Simulation summary

At the r2SCAN+U level, KFeP2O7 (potassium iron(III) diphosphate) (P21/c, no. 14) shows a net magnetic moment of 0.0 μB per atom. At the r2SCAN+rVV10 level, CdGdCsTe3 (Cmcm, no. 63) shows a largest spin moment within a sphere of 7.03 μB and a best other order less best altermagnet of -0.9 meV per magnetic atom. At the DFT (r2SCAN) level, agmantinite (SnMnAg2S4) shows a largest spin moment within a sphere of 4.18 μB and a best other order less best altermagnet of -4.6 meV per magnetic atom. At the DFT (r2SCAN) level, Mg5Bi (R32) shows a formation energy of 0.0 eV per atom. At the DFT (r2SCAN) level, Ni7CaSr2B2 (R-3m, no. 166) shows a shear modulus of 48.9 GPa, a Young's modulus of 126 GPa, a Poisson ratio of 0.29, a density of 6.41 g/cm³, a hydrostatic bulk modulus of 101 GPa and a universal anisotropy index of 0.22. At the DFT (r2SCAN) level, AlNi4Fe3 (I4/mmm, no. 139) shows a field gradient Vzz (Ni) of -1.95 ×10²¹ V/m², a field gradient's asymmetry (Ni) of 0.92, a quadrupole coupling size (Ni) of 7.65 MHz, a highest NQR line (Ni) of 4.33 MHz, a field gradient Vzz (Al) of 0.34 ×10²¹ V/m² and a field gradient's asymmetry (Al) of 0.00. According to r2SCAN+rVV10, LaBaAsO (Pmc21, no. 26) has a mean electron effective mass of 0.39 electron masses. According to DFT (r2SCAN), Fe2Ni9Sn (P4/mmm) has a log moment slope with log volume of 0.50 and a hydrostatic bulk modulus of 200 GPa. According to DFT (r2SCAN), GaLi2BO4 (I-4, no. 82) has an electrons per atom (filled shells, Ga 4s) of 0.5, a band centre from the valence band top (filled shells, Ga 4s) of -5.56 eV, an electrons per atom (filled shells, Ga 4p) of 0.8, a band centre from the valence band top (filled shells, Ga 4p) of -3.40 eV, an electrons per atom (filled shells, B 2p) of 1.0 and a band centre from the valence band top (filled shells, B 2p) of -4.43 eV. At the DFT (r2SCAN) level, SrRh2Sn2 (P4/nmm) shows a states at Fermi level with spin-orbit coupling of 0.49 per eV per atom. At the DFT (r2SCAN) level, C-type gallium metaphosphate (Cc, no. 9) shows a mean Bader basin volume (Ga) of 6.6 Å³, a mean Bader basin volume (P) of 2.8 Å³ and a mean Bader basin volume (O) of 15.3 Å³. At the r2SCAN+rVV10 level, C14H16O2Pd (C2221, no. 20) shows a mean Bader basin volume (Pd) of 16.8 Å³, a mean Bader basin volume (H) of 6.3 Å³, a mean Bader basin volume (C) of 8.9 Å³ and a mean Bader basin volume (O) of 18.4 Å³. At the DFT (r2SCAN) level, Sn2Au5Sr (Immm, no. 71) shows a colour CIELAB (L*) of 84, a colour CIELAB (a*) of -3, a colour CIELAB (b*) of 7 and a colour CIELAB (C*) of 8. At the DFT (r2SCAN) level, Ba2SnO2Se2 (I4/mmm) shows a nearest neighbours (Sn–O) of 2.22 Å, a nearest neighbours (Sn–Se) of 2.63 Å and a nearest neighbours (Ba–O) of 2.94 Å. According to DFT (r2SCAN), Zr3Cu6Ga5 (Immm) has an electrons per atom (filled shells, Zr 4d) of 3.1, a band centre from the Fermi level (filled shells, Zr 4d) of -2.14 eV, an electrons per atom (filled shells, Cu 3d) of 9.7, a band centre from the Fermi level (filled shells, Cu 3d) of -3.43 eV, an electrons per atom (filled shells, Ga 4s) of 1.2 and a band centre from the Fermi level (filled shells, Ga 4s) of -7.15 eV. According to DFT (r2SCAN), Cu6TlO8I (Fm-3m, no. 225) has a states at the Fermi level of 0.25 per eV per atom.